HISS gives indium-site gallium (site 2 of 3) in Pt3In2 in P6_3/mmc (site fraction 1/16) a density of states within about 0.4 eV of the Fermi level of 0.142 states/eV per atom.

HSE predicts that Hg substituting for In in CoNi2InSb in P-6m2 (1 in 6) (remark: doubtful: the cells may be in different spin or electronic states, so their differences needn't come from the stated change) has a density of states within about 0.4 eV of the Fermi level of 0.336 states/eV per atom.

HSE predicts that molybdenum-site rhenium in VMoSb4 in Cm (site fraction 1/6) has a density of states within about 0.4 eV of the Fermi level of 0.312 states/eV per atom.

r²SCAN gives Y4IrTe3 in Cmmm a density of states within about 0.4 eV of the Fermi level of 0.616 states/eV per atom.

TASK gives the neutral carbon self-interstitial in HfTa2C2 in Immm (supercell of 35 atoms) a density of states within about 0.4 eV of the Fermi level of 0.282 states/eV per atom.

DFT-LDA gives a neutral In vacancy in Mg2Rh3In in Cmmm (54-atom cell) a density of states within about 0.4 eV of the Fermi level of 0.664 states/eV per atom.

HISS predicts that Nb4SbSe8 in F-43m has a density of states within about 0.4 eV of the Fermi level of 0.597 states/eV per atom.

vdW-DF3-opt2 predicts that Zr3CoNi2Al3 in P-62m has a density of states within about 0.4 eV of the Fermi level of 0.719 states/eV per atom.